According to PBEsol, tetragonal CdHg2Te4Zn (space group P-42m, #111) (remark: without LO-TO splitting) has a highest zone-center phonon frequency of 169 cm-1.

According to PBEsol, orthorhombic GeScSiV (space group Pmc21, #26) has a longest distance from Sc to its first shell of neighbours of 2.853 Å.

At the PET-OMAD-S (machine-learned potential) level, Ba3Mo2O7 (space group I4/mmm) shows a volume of 14.3 Å³/atom.

According to PBEsol, hexagonal yttrium nitride (space group P63/mmc, #194) has a lowest optical phonon at the zone centre (negative if imaginary) of 118.0 cm⁻¹.

According to CHGNet 0.3.0+D3(BJ) (machine-learned potential), trigonal MgO6Zn5 (space group P3m1, #156) ((0001) biaxial strain, ε = -2%) has a volume of 11.9 Å³/atom.

At the PBE level, ferroelectric lithium tantalate (space group R3c, #161) (-1.5% [11-20] uniaxial strain) shows a mean electron effective mass of 0.95 m_e.

At the PBEsol level, tetragonal BaP2Pd2 (space group P4/mmm, #123) shows a lowest optical phonon at the zone centre (negative if imaginary) of 89.88 cm⁻¹.

At the MACE-MPA-0+D3(BJ) (machine-learned potential) level, orthorhombic KLaO6Ru2 (space group Amm2, #38) ((001) biaxial strain, ε = +4.5%) shows a volume of 12.9 Å³/atom.

At the PBEsol level, monoclinic Cu5Ni (space group C2/m, #12) ((001) biaxial strain, ε = -0.75%) shows a density of states within about 0.2 eV of the Fermi level of 0.411 states/eV per atom, an energy relative to the unstrained cell of 1.536 meV/atom and a mean in-plane stress, positive in tension of -2.713 GPa.

At the vdW-DF-cx level, Mn2CrO4 (space group C2/c) shows a largest spin moment on one atom of 4.258 μB.

At the PBE level, orthorhombic Nb2Ru3Si3V (space group Amm2, #38) (remark: doubtful: it includes the strain energy of another functional's geometry) shows a formation energy of -0.56 eV/atom.

According to PBE, monoclinic As6GaIn5 (space group Cm, #8) ([001], [010] shear strain component = +1.5%) has an energy relative to the unstrained cell of 0.536 meV/atom and a shear stress of 0.418 GPa.